First-principles data

When an H atom (neighbours Zn at 1.67 Å (which has 3 O), Zn at 1.86 Å (5 O), In at 2.15 Å (4 O); nearest O at 2.46 and 2.50 Å) at interstitial H (charge -1; as H on metal; nearest metals Zn at 1.7 Å, Zn at 1.9 Å, In at 2.2 Å, Zn at 2.7 Å and Ga at 3.5 Å) in amorphous mixed oxide of indium, gallium and zinc in the atomic proportions 1:1:2 is calculated with LAK on r2SCAN geometries (remark: such values missed their lab check, which had only other elements; a learned potential made the glass; usually not the lowest form at this charge), the ²H quadrupolar coupling constant (C_Q) is 0.044 MHz and the EFG asymmetry parameter η is 0.44.
When an O atom (in CH4AlO; bonded to H and Al; accepting an H bond from O) of the adsorbed product of the step O-AlMe2* + H2O → O-AlMe(OH)* + CH4 (earlier: AlMe3 monomer binds at O-H and loses Me as CH4) on α-Al2O3 (0001) (hydroxylated, bridging OH: 15.3 nm⁻²) (at a coverage of 0.73/nm²) is calculated with HSE06 ΔSCF on r2SCAN+rVV10 geometries (remark: not checked against measurements; the product may have lower forms), the O 1s chemical shift referenced to the oxygen atom bonded to 2 H in the free H2O molecule is -4.73 eV.
When a single gas-phase pair of neutral Mg and Re atoms (lowest electronic state found, relative to the separated-atom limit) is calculated with scalar-relativistic Hartree-Fock (remark: not checked against measurements), the pair potential V(r) at r = 0.6 Å is 717.2 eV, the pair potential V(r) at r = 0.7 Å is 420.7 eV and the pair potential V(r) at r = 0.8 Å is 264.4 eV.
When the etch step (*Ge)2(*GeH)GeH + HF(g) + H2O(g) → (*Ge)(*GeH)GeHF + *GeH + H2O(g) (HF breaking the Ge-Ge back bond, with H2O as the proton's relay) on hydrogen-passivated Ge(100)-2×1 surface with one hydrogen atom on each dimer atom (simulation box with 1.28 nm² in-plane area) is calculated with transition-state theory on HSE06-D3(BJ)//r2SCAN+rVV10 with a ωB97M-V cluster correction (remark: r2SCAN+rVV10 missed its lab check on barriers), the log10 of the rate constant in s⁻¹ for reaction from the adsorbed state at 25 °C is -20.2, the log10 of the rate constant in s⁻¹ for reaction from the adsorbed state at 250 °C is -6.4 and the log10 of the rate constant in s⁻¹ for reaction from the adsorbed state at 600 °C is 0.9.
We ran B2GP-PLYP-D3(BJ)//ωB97X-D3(BJ) on electron-induced dipolar dissociation (DD) of an isolated Ni(N2) molecule into [N2]⁺ and Ni⁻ (remark: not checked against measurements) and found that its thermodynamic threshold energy at 0 K is 16.04 eV.
When the reaction O-SiHCl2* + H2O + H2O → O-SiHCl(OH)* + HCl + H2O (co-reactant's ligand exchange; following O-H* + SiHCl3 → O-SiHCl2* + HCl; the grafted Si is bonded to one O of the surface) on α-cristobalite SiO2(101) with 4.9 Q3 silanols (single Si-OH) per nm² (slab model with a 1.63 nm² lateral cell) is calculated with r2SCAN+rVV10 (remark: this method missed its lab check on barriers; a higher saddle may lie on the way), the activation barrier relative to the adsorbed state is 0.61 eV, the ΔE‡ measured from the infinitely separated reactants is -0.75 eV, the reverse activation energy from the adsorbed products is 0.48 eV and the maximum uphill energy along the full pathway through desorption, from any state to any later one is 1.00 eV.
We ran binary-encounter-Bethe (BEB) theory on Hartree-Fock orbitals with an ωB97M-V threshold on gaseous ClO3 (name: chlorine trioxide) (remark: not checked against measurements) and found that its total electron-impact ionization cross section Q_ion(15 eV) is 0.111 Å², its total electron-impact ionization cross section Q_ion(20 eV) is 0.834 Å², its total electron-impact ionization cross section Q_ion(30 eV) is 2.59 Å², its total electron-impact ionization cross section Q_ion(50 eV) is 4.61 Å², its total electron-impact ionization cross section Q_ion(70 eV) is 5.46 Å² and its total electron-impact ionization cross section Q_ion(100 eV) is 5.80 Å².
When H on N's site in ScAl7N8 (Cm) (an ordered alloy, on the 4b site with 3 Al + 1 Sc neighbours at a mean 1.91 Å, in the growth that favours it most, with chemical potentials relative to the elements of -0.71 eV for H and -3.05 eV for N) is calculated with r2SCAN with HSE06 band edges (remark: the host itself is unstable; the chemical potentials are unsure; not checked against measurements), the defect formation energy of the +2 charge state for E_F at the valence band edge is -3.57 eV, the defect formation energy of the +1 charge state for E_F at the valence band edge is -0.69 eV, the defect formation energy of the 0 charge state for E_F at the valence band edge is 2.48 eV, the defect formation energy of the -1 charge state for E_F at the valence band edge is 6.64 eV, the defect formation energy of the -2 charge state for E_F at the valence band edge is 11.54 eV and the formation energy ΔE_f with the Fermi level at the center of the bandgap is 1.78 eV.
We ran r2SCAN molecular dynamics on one impact of a neutral 35 eV Ar atom on Cl-passivated 2×1 Si(100) surface with each dimer atom capped by a single Cl (incident along the normal, on a line that passes 1.91 Å from Si 1.2 Å below the top and 0.14 Å from Si 2.5 Å below the top, slab at 0 K) (remark: the slab is thin for this impact; one trajectory, not a mean) and found that its E_kin of the remaining atoms at the final time step (561 fs) is 2.84 eV, its potential-energy increase ΔE_p in the final frame, at 561 fs is 13.22 eV and its energy transferred to the surrounding solid, modelled by damping, over the full 561 fs trajectory is 9.56 eV.
When a cobalt-on-nickel substitution (Co_{Ni}) in dinickel silicide (Ni2Si) (Pnma) (Wyckoff 4c site of Ni, shortest interatomic distance 2.32 Å (to Si)) is calculated with DFT-r2SCAN (remark: not checked against measurements), the formation energy relative to the most stable Co site in the extreme Ni-rich limit, where a native defect has zero formation energy is 0.28 eV, the formation energy relative to the most stable Co site in the extreme Si-rich limit, where a native defect has zero formation energy is 0.09 eV and the relative formation energy of Co (most stable site = 0) at chemical potentials midway between the two limits is 0.09 eV.
We ran LAK with a full core hole on r2SCAN geometries on an O atom (of a hydroxyl; neighbours Zn at 2.11 Å (which has 4 O), In at 2.24 Å (5 O), Zn at 2.25 Å (4 O); H at 0.975 Å; 0.98 Å from the defect) at interstitial H (charge +1; as a hydroxyl; nearest metals Zn at 2.4 Å, Zn at 2.4 Å, Ga at 2.7 Å, In at 2.9 Å and Zn at 3.4 Å) in low-density non-crystalline InGaZnO4 (mass density 4.75 g/cm³) (remark: such values missed their lab check; a learned potential made the glass) and found that its ΔE_onset (O K-edge XAS, relative to the same atom without the defect) is 2.04 eV and its O K-edge XAS centroid shift vs. the same atom in the defect-free structure is 0.60 eV.
When the gas-phase dissociation SiH2(PMe3) → SiH2 + PMe3 is calculated with B2GP-PLYP-D3(BJ)//ωB97X-D3(BJ) (remark: not checked against measurements), the bond dissociation energy D_0 is 1.70 eV.
When a hafnium-on-beryllium substitution (Hf_{Be}) in wurtzite beryllium oxide (defect charge +2, concentration 1e20 cm⁻³, carrier-phonon scattering not included) is calculated with r2SCAN + T-matrix and Boltzmann transport (remark: this method missed its lab check on dopants that give free carriers; the defect's scattering is probably a little low; rough, as an atom is too loosely held to be harmonic), the in-plane (⊥ c) lattice thermal conductivity at room temperature is 117 W/mK and the κ_ph(300 K) along c is 125 W/mK.
When an antimony-on-silicon substitution (Sb_{Si}) in β-silicon nitride (q = +1) is calculated with DFT-r2SCAN (remark: such values missed their lab check), the nitrogen 1s initial-state core-level shift (CLS) in binding energy with respect to the pristine crystal, for the one atom with the lower value among 2 inequivalent types 1.9 Å from the center of the defect is 1.11 eV, the mean N 1s BE shift vs. defect-free bulk in the initial-state approximation (3 atoms 1.9 Å from the defect centre, higher-valued of 2 groups at this distance) is 1.23 eV, the N 1s E_B(defective) − E_B(pristine) in the initial-state picture for an atom 2.9 Å from the defect centre is 0.93 eV and the initial-state N 1s BE shift vs. the perfect crystal (avg. of 3 atoms, 3.3 Å from defect center) is 0.67 eV.
When the aqueous conversion of [CeF3(H2O)3] (octahedral, doublet) to [CeF3(H2O)4] (capped trigonal prismatic, doublet) (liquid water as the balancing species) is calculated with ωB97M-V/SMD//B3LYP-D4 with 12 explicit outer waters and a learned potential's vibrations (remark: not checked against measurements; unsure by about 10 kJ/mol), the Gibbs energy change under standard-state conditions at 25 °C is 2.0 kJ/mol.
When a free-standing (110) film of 5 cation layers cut from α-PbO2-type (Pbcn) SnO2 (indexed on a 4.7 × 5.7 × 5.2 Å cell, bare) is calculated with r2SCAN+rVV10 (remark: this method missed its lab check), the interlayer relaxation between cation layers 1 and 2 relative to the bulk (numbered from the surface, averaged over both faces) is -0.5 % and the interlayer relaxation between cation layers 2 and 3 relative to the bulk (numbered from the surface, averaged over both faces) is -0.3 %.
We ran r2SCAN+rVV10//rev-vdW-DF2 on surface-bound AlH3 on aluminum-terminated Al3Ta(110) (remark: the same calculation in rev-vdW-DF2 missed its lab check on binding energies) and found that its harmonic Gibbs free energy of adsorption at 10 Pa and 200 °C is -1.18 eV, its harmonic Gibbs free energy of adsorption at 10 Pa and 300 °C is -0.93 eV and its harmonic Gibbs free energy of adsorption at 10 Pa and 400 °C is -0.68 eV.
When Li2Si (R-3m) (at the r2SCAN equilibrium geometry) is calculated with DFT-r2SCAN, the resistivity–mean free path product for transport along a, constant-λ approximation is 17.5 ×10⁻¹⁶ Ω m², the ρλ along the c axis at constant λ is 65.4 ×10⁻¹⁶ Ω m² and the resistivity × mean free path (constant MFP, based on direction-averaged conductivity) is 23.1 ×10⁻¹⁶ Ω m².
We ran PBE0-D3(BJ)//ωB97X-D3(BJ) on the reaction MoO2ClI(g) + e⁻ → MoO2Cl⁻(g) + I(g) (remark: not checked against measurements; a ground state's spin is unsure) and found that its thermodynamic threshold energy at 0 K is 0.43 eV.
When LuPd2Ge (Pnma) (r2SCAN structure, axes c < b < a) is calculated with LAK + Boltzmann transport with a constant mean free path (remark: the same calculation in r2SCAN missed its lab check), the ordinary R_H (B ∥ a, B → 0, 295 K) is -2.26 ×10⁻¹⁰ m³/C, the low-field ordinary Hall constant at 295 K for a field applied along the b direction (positive if hole-like) is -1.24 ×10⁻¹⁰ m³/C, the ordinary part of the weak-field Hall coefficient at 295 K for H//c (R_H < 0 if electron-like) is -10.6 ×10⁻¹⁰ m³/C and the direction-averaged ordinary low-field Hall coefficient R_H at 295 K (negative for electrons) is -4.70 ×10⁻¹⁰ m³/C.
We ran r2SCAN with HSE06 band edges on a carbon-on-oxygen substitution (C_{O}) in HZO (HfZrO4) (P21) (ordered alloy, 2a site coordinated by 2 Zr, 2 Hf and 4 O at an average distance of 2.38 Å, under the growth conditions most favorable for this defect, Δμ_C = 0 eV and Δμ_O = -4.62 eV relative to the elemental phases) (remark: not checked against measurements) and found that its defect formation energy of the +4 charge state for E_F at the valence band edge is -6.75 eV, its defect formation energy of the +3 charge state for E_F at the valence band edge is -4.08 eV, its defect formation energy of the +2 charge state for E_F at the valence band edge is -1.21 eV, its defect formation energy of the +1 charge state for E_F at the valence band edge is 1.49 eV, its defect formation energy of the -1 charge state for E_F at the valence band edge is 7.36 eV and its defect formation energy of the -2 charge state for E_F at the valence band edge is 10.32 eV.
We ran harmonic transition-state theory on RPBE//rev-vdW-DF2 on O2 dissociation (O2* → 2 O*) on Rh(111) with 1.9 preadsorbed acac ligands per nm² (1.57 nm² cell, acac: acetylacetonate) (remark: any barrier to entering the layer is left out) and found that its log10 of the reactive sticking coefficient at 300 °C, neglecting site blocking by the layer is 0.0.
We ran PBEsol ΔSCF on r2SCAN+rVV10 geometries on a surface Ni atom (bonded to 4 Si, and to S of the adsorbate; 0.1 Å above the adsorbate-free surface's top heavy atom) beside intact adsorbed COS on bare, unpassivated NiSi(010) (space group No. 62, Pnma setting, b shortest) (at a coverage of 0.89/nm²) (remark: its lab check passed, but had no case like this; the thin slab distorts; the surface is metastable, as it has a lower form) and found that its Ni 2p3/2 BE shift from the substrate signal is -0.75 eV.
When interstitial H in amorphous In-Zn oxide (In:Zn = 1:3) (charge -1, with H bonded to Zn at 1.62 Å, Zn at 1.93 Å, In at 2.22 Å, and 2.37 Å from the nearest O) is calculated with DFT-r2SCAN (remark: a learned potential made the glass; this method's wavenumbers just missed their lab check), the frequency of the highest harmonic H mode is 1673 cm⁻¹ and the Bader charge on H is -0.47 e.